β-tin, (001) face, 12.1 Å film by PBE → mean distance to the nearest neighbour 3.092 Å, distance between the film's outermost nuclei 10.71 Å, shortest distance between two atoms 3.029 Å
Mo1 Se1 Ta1 Te3, 2D sheet by PBEsol → mean distance to the nearest neighbour 2.644 Å, height between the outermost atoms 3.779 Å, lattice constant a 3.435 Å, lattice constant b 6.063 Å, mean distance from Te to its 3 nearest neighbours 2.755 Å, mean distance from Se to its 3 nearest neighbours 2.540 Å
Hf3Ge2 (P4/mbm), (100) surface, 3.6 Å film by PBEsol → mean distance to the nearest neighbour 2.734 Å, distance between the film's outermost nuclei 2.057 Å, shortest distance between two atoms 2.621 Å
Hf4Se4Te3S (P3m1), sheet, 2 layers by PBE+D3(BJ) → mean distance to the nearest neighbour 2.672 Å, height between the outermost atoms 9.819 Å, mean spacing of the layers 6.383 Å
NbP (I41md), (110) surface, 5.9 Å film by PBE → mean distance to the nearest neighbour 2.468 Å, distance between the film's outermost nuclei 4.827 Å, shortest distance between two atoms 2.378 Å
Ge1 Si5 W3 (Fmm2, no. 42), (010) face, 13.8 Å film by PBE → mean distance to the nearest neighbour 2.558 Å, distance between the film's outermost nuclei 11.70 Å, shortest distance between two atoms 2.516 Å
Ge2 Si6 V1 W3 (C2/m, no. 12), (100) face, 3.9 Å film by PBEsol → mean distance to the nearest neighbour 2.468 Å, distance between the film's outermost nuclei 2.888 Å, shortest distance between two atoms 2.379 Å
Sb2Se2Te (R-3m), sheet, 2 layers by PBE+D3(BJ) → mean distance to the nearest neighbour 2.871 Å, height between the outermost atoms 16.73 Å, mean spacing of the layers 9.583 Å
Au2 In1 Lu1 (Fm-3m, no. 225), (110) face, 4.9 Å film by PBE → mean distance to the nearest neighbour 2.925 Å, distance between the film's outermost nuclei 3.254 Å, shortest distance between two atoms 2.859 Å
C1 Ga2 S1 (R3m, no. 160), (11-20) face, 8.8 Å film by PBE → mean distance to the nearest neighbour 2.082 Å, distance between the film's outermost nuclei 7.544 Å, shortest distance between two atoms 1.933 Å
As1 Ce1 Rh1 (Pnma, no. 62), (010) face, 4.3 Å film by LDA → mean distance to the nearest neighbour 2.443 Å, distance between the film's outermost nuclei 2.647 Å, shortest distance between two atoms 2.395 Å
bismuth tantalate (BiTaO<sub>4</sub>) (I4<sub>1</sub>/amd, no. 141), (110) face, 7.9 Å film by PBEsol → mean distance to the nearest neighbour 1.933 Å, distance between the film's outermost nuclei 7.225 Å, shortest distance between two atoms 1.843 Å
B1 yttrium nitride, (110) face, 6.9 Å film by PBE → mean distance to the nearest neighbour 2.234 Å, distance between the film's outermost nuclei 4.987 Å, shortest distance between two atoms 2.227 Å
LiPS3 (C2/m), (110) surface, 11.3 Å film by PBE → mean distance to the nearest neighbour 2.127 Å, distance between the film's outermost nuclei 9.715 Å, shortest distance between two atoms 1.969 Å
Ca1 Sn1 (Cmcm, no. 63), (010) face, 5.7 Å film by PBEsol → mean distance to the nearest neighbour 3.101 Å, distance between the film's outermost nuclei 2.828 Å, shortest distance between two atoms 2.967 Å
ordered Zr<sub>1.5</sub>Ti<sub>0.5</sub>N (Amm2, no. 38), (010) face, 3.8 Å film by PBE → mean distance to the nearest neighbour 2.150 Å, distance between the film's outermost nuclei 2.858 Å, shortest distance between two atoms 2.096 Å
Co1 Rh1 (P-6m2, no. 187), (11-20) face, 7.9 Å film by PBEsol → mean distance to the nearest neighbour 2.452 Å, distance between the film's outermost nuclei 6.569 Å, shortest distance between two atoms 2.383 Å
α-SnO (P4/nmm), sheet, 2 layers by PBE+D3(BJ) → mean distance to the nearest neighbour 2.248 Å, height between the outermost atoms 7.157 Å, mean spacing of the layers 4.810 Å
β-Ag2Te (P21/c), (001) surface, 3.8 Å film by PBEsol → mean distance to the nearest neighbour 2.641 Å, distance between the film's outermost nuclei 1.586 Å, shortest distance between two atoms 2.641 Å
tantalum (Ta), slab cut parallel to the (110) plane, about 9 Å thick, with Mo for the outermost Ta by PBE → mean distance to the nearest neighbour 2.660 Å, height between the outermost atoms 6.545 Å, distance from a replaced site to the nearest atom of the rest of the film 2.660 Å
lutetium fluoride (LuF<sub>3</sub>) (P-3m1, no. 164), (10-10) face, 6.6 Å film by PBEsol → mean distance to the nearest neighbour 2.132 Å, distance between the film's outermost nuclei 5.317 Å, shortest distance between two atoms 2.116 Å
ordered Hf<sub>0.5</sub>Ti<sub>0.5</sub> (C2, no. 5), (100) face, 14.4 Å film by PBEsol → mean distance to the nearest neighbour 2.816 Å, distance between the film's outermost nuclei 13.07 Å, shortest distance between two atoms 2.697 Å
iron monoaluminide (FeAl) (Pm-3m, no. 221), (110) face, 10.1 Å film by PBEsol → mean distance to the nearest neighbour 2.446 Å, distance between the film's outermost nuclei 8.579 Å, shortest distance between two atoms 2.384 Å
ordered Hf<sub>0.5</sub>Ti<sub>0.5</sub>CoSb (R3m, no. 160), (11-20) face, 8.4 Å film by PBEsol → mean distance to the nearest neighbour 2.436 Å, distance between the film's outermost nuclei 6.687 Å, shortest distance between two atoms 2.245 Å
B2 FeCo (Pm-3m), (110) surface, 9.9 Å film by PBEsol → mean distance to the nearest neighbour 2.385 Å, distance between the film's outermost nuclei 7.968 Å, shortest distance between two atoms 2.324 Å
Mo1 S1 Se1 (C2/m, no. 12), 2D sheet, 1 layer by PBE+D3(BJ) → mean distance to the nearest neighbour 2.442 Å, height between the outermost atoms 3.449 Å, lattice constant a 3.215 Å, lattice constant b 5.557 Å
niobium arsenide (NbAs) (I4<sub>1</sub>md, no. 109), (110) face, 4.9 Å film by PBEsol → mean distance to the nearest neighbour 2.583 Å, distance between the film's outermost nuclei 3.976 Å, shortest distance between two atoms 2.562 Å
As1 Li1 Mg1 (F-43m, no. 216), (110) face, 8.8 Å film by r2SCAN → mean distance to the nearest neighbour 2.603 Å, shortest distance between two atoms 2.557 Å
ordered Ta<sub>0.5</sub>Nb<sub>0.5</sub>B (Amm2, no. 38), (010) face, 4.9 Å film by PBEsol → mean distance to the nearest neighbour 2.062 Å, distance between the film's outermost nuclei 3.131 Å, shortest distance between two atoms 1.780 Å
Au1 Sb2 Sn2 (C2/c, no. 15), (001) face, 6.5 Å film by PBEsol → mean distance to the nearest neighbour 2.681 Å, distance between the film's outermost nuclei 5.862 Å, shortest distance between two atoms 2.654 Å
Cu2 Si2 Th1 (I4/mmm, no. 139), (100) face, 4.1 Å film by r2SCAN → mean distance to the nearest neighbour 2.483 Å, distance between the film's outermost nuclei 2.078 Å, shortest distance between two atoms 2.357 Å
alpha-quartz SiO2 (P3221), (0001) surface, 10.9 Å film by PBEsol → mean distance to the nearest neighbour 1.598 Å, distance between the film's outermost nuclei 9.998 Å, shortest distance between two atoms 1.520 Å